## adsorbed HfCl$_4$ on bare Rh(111), not dissociated, surface concentration 1.01E14 cm-2
vdW-DF2 results
shortest bond from adsorbate Hf to surface Rh: 2.56 Å